Calculated properties

harmonic transition-state theory on r2SCAN+rVV10//rev-vdW-DF2 gives the reaction AlH3(N(CH3)3)* → AlH3* + N(CH3)3* on Al/Ir-terminated IrAl(110) precovered with 9.8 F per nm² (1.02 nm² cell) (remark: the same calculation in rev-vdW-DF2 missed its lab check on clean surfaces' barriers; the layer has a lower arrangement that the search missed; the surface itself rearranges; counts from the reactant's rearranged layer; the search may have missed a lower arrangement of the layer; may include a further rebuilding of the surface; no saddle was found on the path; may be too fast, as any rise to the separated fragments isn't counted) a base-10 logarithm of the reaction probability per incident gas molecule at 300 °C, if not blocked by the layer of 0.0. rev-vdW-DF2 predicts that the reaction ScCl3(g) + 7 SiHCl3(g) → ScSi(s) + 6 SiCl4(g) + 7/2 H2(g) (remark: this method missed its lab check, putting depositions too far uphill) has a ΔE_elec of reaction of 0.38 eV, a Gibbs free energy of reaction at 200 °C and 1 bar partial pressure of each gas of 0.30 eV, a Gibbs free energy of reaction at 300 °C and 1 bar partial pressure of each gas of 0.30 eV and a Gibbs free energy of reaction at 400 °C and 1 bar partial pressure of each gas of 0.30 eV. HISS + transition-state theory with a kT/h prefactor gives a Si dangling bond (backed by three Si, a centre of the Pb family) near the interface of SiO₂ layer on Si(110) (0.9 Å into the Si from interface 1, total charge 0, reaction: Si• + H2S → Si-SH + H) (remark: one path at one site in one model; the bonds that change differ from those named; the released atom ends up bonded, not free; the products have a lower arrangement; not checked against measurements) a decadic logarithm of the ZPVE-corrected rate constant of the reverse reaction in s⁻¹ at 125 °C of 5.0 and a decadic logarithm of the ZPVE-corrected rate constant of the reverse reaction in s⁻¹ at 400 °C of 8.5. harmonic transition-state theory on r2SCAN+rVV10//rev-vdW-DF2 gives the reaction AlH3(N(CH3)3)* → AlH2(N(CH3)3)* + H* on Al/Ni-terminated NiAl(110) precovered with 3.0 (EtCp) per nm² (surface cell area 1.64 nm²) (remark: the same calculation in rev-vdW-DF2 missed its lab check on clean surfaces' barriers; any barrier to entering the layer is left out; may be too fast, as any rise to the separated fragments isn't counted) a base-10 logarithm of the reaction probability per incident gas molecule at 300 °C, if not blocked by the layer of 0.0. r2SCAN with semicore states gives an O atom (bonded to 3 In and 1 Zn at 1.87 to 2.35 Å) in amorphous In-Zn-O with In:Zn = 2:1 (melt-quench model no. 3, without defects) (remark: such values missed their lab check; a learned potential made the glass) a ¹⁷O C_Q of 1.90 MHz. ωB97M-V/C-PCM//B3LYP-D4 predicts that the oxidation of the Ge-Ge bond in the SiGe cluster model Ge(SiH₃)₂(OH)-GeH₃ by aqueous H₂O₂ (concerted oxidation with 3 additional explicit waters, etchant concentration 1 mol L⁻¹) (remark: this method missed its lab check) has a Gibbs energy barrier ΔG‡ from separated reactants, Ge-Ge and O-O rupture with 2 Ge-O bonds formed, 25 °C of 147.2 kJ/mol. LAK on r2SCAN geometries gives an O atom (bonded to 1 In, 1 Ga and 1 Zn; 3.31 Å from the defect) at interstitial H (charge +1; as a hydroxyl; nearest metals Ga at 2.5 Å, Ga at 2.5 Å, Zn at 2.6 Å, In at 2.7 Å and In at 2.7 Å) in amorphous In-Ga-Zn oxide (In:Ga:Zn = 2:1:2) (remark: such values missed their lab check; a learned potential made the glass; includes a lasting rearrangement of the glass) a ¹⁷O C_Q of 4.62 MHz. PW6B95-D3(BJ)//ωB97X-D3(BJ) predicts that the product complex of the gas-phase protolysis Pt(CH3)3Cp + N2H4 → Pt(NH2NH)(CH3)3 + CpH (singlet) (remark: not checked against measurements) has a H − H(separated reactants) at 298 K of 72.8 kJ/mol. a mean-field microkinetic model on RPBE//rev-vdW-DF2 (worse than guessing on published processes) gives HfN-on-HfN(100) thermal ALD (Hf/N-terminated starting surface, HfF₄ pulse, then H₂ pulse, then NH₃ pulse) (doses: 10 Pa for 2 s then 100 Pa for 10 s then 100 Pa for 10 s, with 5 s purges) (remark: this model missed its lab check; the model lacks some of a nitride's states, so a lack of growth may be false; no growth of HfN; that may be false, as this functional puts deposition too far uphill) a net Hf growth per cycle at 100 °C of 0.00 atoms/nm², a net N growth per cycle at 100 °C of 0.00 atoms/nm², a net Hf growth per cycle at 200 °C of 0.00 atoms/nm², a net N growth per cycle at 200 °C of 0.00 atoms/nm², a net Hf growth per cycle at 300 °C of 0.00 atoms/nm² and a net N growth per cycle at 300 °C of 0.00 atoms/nm². r2SCAN + T-matrix predicts that a Sc atom occupying an In lattice site in GaInZnO₄ (space group R3m, No. 160) (ordered cell, neutral defect) (remark: not checked against measurements; the real, disordered material conducts heat much less well) has a first (lowest) phonon-scattering resonance frequency, from phase shifts, whether sharp or broad of 3.1 THz. rev-vdW-DF2 gives NH₃(ads) on Ir(100) (surface cell area 1.19 nm²) a surface work function at 0.8 adsorbates/nm² of 4.90 eV, a Δq_Bader per adsorbate (mean, negative for electron gain) at 0.8 nm⁻² of 0.23 e, a surface work function at 3.4 adsorbates/nm² of 3.01 eV, a Δq_Bader per adsorbate (mean, negative for electron gain) at 3.4 nm⁻² of 0.17 e, a surface work function at 5.0 adsorbates/nm² of 2.46 eV and a Δq_Bader per adsorbate (mean, negative for electron gain) at 5.0 nm⁻² of 0.10 e. PBE0-D3(BJ)/SMD//B3LYP-D4 predicts that the aqueous oxidation of the Si-Si bond of SiH2(OH)-SiH2BH3⁻ (a cluster model of boron-doped silicon) by peracetic acid (3 further explicit waters, etchant at 1 mol/L, a second alternative to the lowest path found, one-step oxidation) (remark: this method missed its lab check) has an overall free-energy barrier ΔG‡ (25 °C, largest climb from the reactants or any earlier minimum) of 85.5 kJ/mol. harmonic transition-state theory on r2SCAN+rVV10//rev-vdW-DF2 gives the reaction MoCp(CO)2(NO)* → Mo(CO)2(NO)* + (Cp)* on Mo(321) precovered with 6.6 CO per nm² (surface cell area 1.67 nm²) (remark: the same calculation in rev-vdW-DF2 missed its lab check on clean surfaces' barriers; the layer rearranges into a higher form than its reference, and a lower one may exist; only an estimate, as no saddle converged; may be too fast, as any rise to the separated fragments isn't counted) a base-10 logarithm of the forward reaction rate constant in s⁻¹ at 200 °C of -26.4, a base-10 logarithm of the forward reaction rate constant in s⁻¹ at 300 °C of -19.4, a base-10 logarithm of the forward reaction rate constant in s⁻¹ at 400 °C of -14.5 and a base-10 logarithm of the reaction probability per incident gas molecule at 300 °C, if not blocked by the layer of 0.0. r2SCAN+rVV10 gives the etch step (*N)2(*NH)SiCl + HF(g) + H2O(g) → (*N)(*NH)SiClF + *NH + H2O(g) (HF breaking the Si-N back bond (to *N), with H2O as the proton's relay) on (0001) surface of β-Si₃N₄ terminated by Cl (6.0 nm⁻²) and NH (6.0 nm⁻²) (1.50 nm² surface cell) (remark: one edge is a state of the slab's back) a calculated electronic gap of the starting thin slab model, counting surface states of 4.57 eV and a calculated thin-slab band gap including surface states after the reaction step and removal of any gaseous product of 4.60 eV. DD-r2SCAN + one-dimensional multiphonon theory with HSE06 coupling predicts that N in an interstitial position in ordered Hf₀.₅Zr₀.₅O₂ (space group Pc, No. 7) (M_tot = 0 μ_B at q = +3, M_tot = 1 μ_B at q = +2, metastable state at q = +2) (remark: the carrier changes its orbital on the way; one vibration describes it poorly; from an extrapolated curve; near or past the s-wave limit, so it only shows fast capture; such values missed their lab check badly, and real capture can be far faster) has a σn (direct multiphonon, 300 K, q = +3) of 2.4e-12 cm². ωB97M-V/SMD//B3LYP-D4 gives NH₂O⁻-induced Si–Si cleavage of SiH(SiH₃)F-SiH₃ in water (cluster model for Si) (plus 3 explicit H2O, etchant conc. 1 M, proceeding associatively) (remark: this method missed its lab check) a ΔG(separated reactants → reactant complex) at 25 °C of 20.6 kJ/mol, a ΔG(INT1, adduct) at 25 °C relative to separated reactants of -40.9 kJ/mol, a ΔG(separated reactants → Int2) at 25 °C, with the bond cleaved and a new substituent on the central atom of 2.4 kJ/mol, a ΔG(TS3, Si–O formation) vs. separated reactants at 25 °C of 12.2 kJ/mol, a free-energy change for forming the third intermediate (cleaved bond, new group at the reaction centre) from the separated reactants at 25 °C of 12.0 kJ/mol and a ΔG(separated reactants → product complex) at 25 °C of -140.5 kJ/mol. PBEsol on r2SCAN geometries predicts that one impact of a neutral 15 eV Ar atom on F/W(110) with 14.2 F per nm² added to the bare surface (0° incidence, targeted 0.1 Å from the highest atom, which is F, passing 0.08 Å from F 1.6 Å over the top and 1.37 Å from W level with the top, 0 K slab, when the force on the projectile peaks) (remark: not checked against measurements; one trajectory, not a mean) has a system potential energy measured from that of the unperturbed target and the free projectile of 6.07 eV. r2SCAN+rVV10//rev-vdW-DF2 gives the surface reaction HfI₄* + SiI₃* → HfI₃* + SiI₄* on the Si-terminated HfSi(210) surface (axes b < c < a) (remark: this method puts whole depositions too far uphill; an adsorbate has partly split; a pose with a barely broken bond is lower) a reaction energy for separately adsorbed reactants and products of 0.51 eV. RPBE on r2SCAN geometries predicts that dissolved Sc in MoSi₂ (space group I4/mmm, No. 139) (chemical potentials bounded by the elemental phases or spontaneous vacancy formation, competing compounds not considered) (remark: the same calculation in r2SCAN missed its lab check; may not be converged with the cell's size; this route is in doubt) has an equilibrium Ea for Mo-vacancy-assisted diffusion from the ground-state site, Mo-rich of 10.40 eV and a Si-rich equilibrium activation enthalpy of diffusion via V_Mo, with its most stable site as the zero of energy of 7.82 eV. RPBE//rev-vdW-DF2 gives Ru(OH)(a) → RuO(a) + H(a) on RuAl(110)-Al/Ru a forward activation barrier from the adsorbed reactant of 1.21 eV. r2SCAN on HSE06 geometries predicts that the Zn-Zr pair (Zn_Ga–Zr_Ga) in monoclinic Ga₂O₃ (charge +1, spin 1/2, on the Ga site with 4 O at a mean 1.84 Å and the Ga site with 6 O at a mean 2.00 Å, about C1 symmetry, nucleus: Zr with 6 O at 1.97 to 2.21 Å, part of the defect, 4.67 Å from the atom with the most spin) (remark: the isotropic part is numerically unsure by about 3 MHz; the isotropic part lacks core polarization; in a test radical the isotropic part was over 25% off the all-electron value) has a ⁹¹Zr isotropic hyperfine coupling constant of 0.14 MHz. HSE06 + one-dimensional multiphonon theory predicts that an Al atom occupying a Ti lattice site in tetragonal TiSrO₃ (space group I4/mcm, No. 140) (total magnetic moment 1 μB for q = 0 and 0 μB for q = -1) (remark: one charge is never the lowest (negative U); depends on the cell's size; may include a distortion of the host itself; from an extrapolated curve; other routes probably dominate; such values missed their lab check badly, and real capture can be far faster) has a direct NMP hole capture cross section, 300 K, charge state -1 of 1.1e-15 cm², a direct NMP hole capture cross section, 150 K, charge state -1 of 4.2e-16 cm², a direct NMP hole capture cross section, 450 K, charge state -1 of 2e-15 cm², a hole trapping coefficient at 300 K via direct multiphonon emission, trap charge state -1 prior to capture of 7.5e-09 cm³/s and an Ea of the hole-capture cross-section σp(T) around 300 K (initial charge state q = -1) of 0.04 eV. LAK ΔSCF on r2SCAN geometries gives an O atom (of a hydroxyl; neighbours Ga at 2.03 Å (which has 5 O), Ga at 2.06 Å (5 O), In at 2.49 Å (5 O); H at 0.983 Å; 0.98 Å from the defect) at interstitial H (charge -1; as a hydroxyl; nearest metals Ga at 2.4 Å, Ga at 2.5 Å, Ga at 2.6 Å, Ga at 3.0 Å and In at 3.1 Å) in amorphous In-Ga-Zn oxide (In:Ga:Zn = 1:4:1) (remark: a learned potential made the glass; metals trap two of the electrons, and in HSE06 such forms are almost never as stable as charge +1; without the cell's charged background, about 0.2 eV higher per unit of positive charge) a XPS chemical shift ΔEb of the O 1s level relative to its mean in the defect-free film of 1.45 eV. PBE0-D3(BJ)/SMD//B3LYP-D4 gives the solution-phase reaction SiF₃(Ge(GeH₃)₃) + H₂O₂ → SiF₃(OGe(GeH₃)₃) + H₂O (solvent: water) (1 M in pure H2O, no dissociation, no explicit solvent waters) (remark: checked against only a few measurements) a G(products) − G(reactants) at 25 °C of -429.7 kJ/mol.